Sr2Au (Pnnm, No. 58), neutral Sr interstitial, 24-atom cell by vdW-DF2 → DOS near EF (about ±0.4 eV) 0.619 states/eV per atom
Co2NiCuAl4 (Pmm2), Pt substituting for Co (site 2 of 2), 1 in 8 by DFT (PBEsol) → DOS near EF (about ±0.4 eV) 0.415 states/eV per atom
RuRh2Al3 (P4/mmm), neutral Ru-on-Al antisite (14-fold site), 24-atom cell by DFT (PBEsol) → DOS near EF (about ±0.4 eV) 0.438 states/eV per atom
1T-TiS2 (P-3m1), Br substituting for S, 25% Br by rVV10 → DOS near EF (about ±0.4 eV) 0.689 states/eV per atom
Au3Cu (Pm-3m, No. 221), Pt on the Au site, 1 in 24 by AM05 → DOS near EF (about ±0.4 eV) 0.287 states/eV per atom
Ta5Ru6Ni (Immm, No. 71) by SOGGA → DOS near EF (about ±0.4 eV) 0.685 states/eV per atom
ZrPdTe4 (P-3m1, No. 164), Mo on the Zr site, 1 in 4 by rev-vdW-DF2 → DOS near EF (about ±0.4 eV) 0.484 states/eV per atom, degree of spin polarisation around EF 1.79 %, net spin magnetization integrated over the cell 2.017 Bohr magnetons, highest spin moment of any atom 1.426 Bohr magnetons
ZrFeCo4 (F-43m, No. 216), Pt on the Fe site, 1 in 4 by r2SCAN+rVV10 → DOS near EF (about ±0.4 eV) 0.945 states/eV per atom, degree of spin polarisation around EF -58.06 %, net spin magnetization integrated over the cell 32.66 Bohr magnetons, highest spin moment of any atom 3.138 Bohr magnetons
SnSi3C2Ge2 (Pm, No. 6), neutral antisite Sn on the Si sublattice (site 5 of 6), 32-atom cell by DFT (PBEsol) → DOS near EF (about ±0.4 eV) 0.108 states/eV per atom
elemental chromium (Cr) (Pm-3n, No. 223), substitutional Ti atom (14-fold site), 1 in 32 by rev-vdW-DF2 → DOS near EF (about ±0.4 eV) 0.848 states/eV per atom
Ta3Nb4CN6 (P3m1, No. 156) by r2SCAN meta-GGA → DOS near EF (about ±0.4 eV) 0.253 states/eV per atom
Sn2GeSi9 (P3m1, No. 156) by r2SCAN+SOC → DOS near EF (about ±0.4 eV) 0.083 states/eV per atom
Ca2ZnNBi (P4/mmm, No. 123) by r2SCAN meta-GGA → DOS near EF (about ±0.4 eV) 0.121 states/eV per atom
Sr2CoAuN (P4/mmm), Fe substituting for Au, 1 in 6 by r2SCAN meta-GGA (remark: doubtful: the cells may be in different spin or electronic states, so their differences needn't come from the stated change) → DOS near EF (about ±0.4 eV) 0.465 states/eV per atom
IrNiSe4 (C2/m, No. 12), Te on the Se site (next to 2 Ir and 1 Ni), 1 in 24 by BEEF-vdW → DOS near EF (about ±0.4 eV) 0.521 states/eV per atom
hafnium(III) nitride (HfN) (P6_3/mmc, No. 194) by DFT (PBEsol) → DOS near EF (about ±0.4 eV) 0.163 states/eV per atom
HfTi6Sn4 (R-3m, No. 166), neutral missing Hf atom, 44-atom cell by r2SCAN meta-GGA → DOS near EF (about ±0.4 eV) 1.020 states/eV per atom
TiNb3S6 (P6_322, No. 182), Pb on the Ti site, 1 in 4 by DFT (PBEsol) → DOS near EF (about ±0.4 eV) 0.297 states/eV per atom, degree of spin polarisation around EF 49.19 %, net spin magnetization integrated over the cell 2.175 Bohr magnetons, highest spin moment of any atom 0.724 Bohr magnetons
L21 NbRu2Al, Mn on the Al site, 1 in 8 by r2SCAN meta-GGA → DOS near EF (about ±0.4 eV) 0.245 states/eV per atom, degree of spin polarisation around EF 24.67 %, net spin magnetization integrated over the cell 4.516 Bohr magnetons, highest spin moment of any atom 3.994 Bohr magnetons
SrAg2Al3 (P6/mmm, No. 191) by r2SCAN+SOC → DOS near EF (about ±0.4 eV) 0.262 states/eV per atom
Ti6IrPd (Pm-3, No. 200), Cu on the Ir site, 1 in 4 by r2SCAN meta-GGA → DOS near EF (about ±0.4 eV) 1.255 states/eV per atom
Sn2S3Te (P1, No. 1), Se on the Te site (site 1 of 2), 1 in 4 by r2SCAN+D3(BJ) → DOS near EF (about ±0.4 eV) 0.108 states/eV per atom
W2Cu3Pt9Ni2 (Fmm2, No. 42) by DFT (PBEsol) → DOS near EF (about ±0.4 eV) 0.788 states/eV per atom, mixing enthalpy with respect to P4/mmm WPt6Ni and P4/mmm WCu6Ni -59.64 meV/atom
LaAuZnAs2 (P3m1, No. 156), In on the Zn site, 1 in 9 by r2SCAN+D3(BJ)-ATM+SOC (remark: doubtful) → DOS near EF (about ±0.4 eV) 0.182 states/eV per atom